Simulation summary

RPBE ΔSCF on r2SCAN+rVV10 geometries gives a surface Ni atom (bonded to 4 Si, and to C of the adsorbate; level with the adsorbate-free surface's top heavy atom) beside reacted CF2 (split into CF (on Ni and Si) and F (on Si)) on clean NiSi(010) surface (indexed in Pnma with b as the shortest axis) (coverage 0.89 per nm²) (remark: its lab check passed, but had no case like this; the thin slab distorts; the surface is metastable, as it has a lower form; other products may be lower) a nickel 2p3/2 core-electron binding energy shift (ΔCEBE) from the same level in the substrate of -0.69 eV.